Task: estimate the r2SCAN+rVV10 result for C₄₄H₂₈ (P1̄, #2).
Answer: C–H nearest-neighbor distance 1.08 Å and shortest C–C distance 1.37 Å

Q: What does r2SCAN give for intermetallic Ti₈PtAg₃ (P4/mmm, #123)?
A: The real part of the dielectric function at 633 nm is -1.3 and the ε″(633 nm) is 28.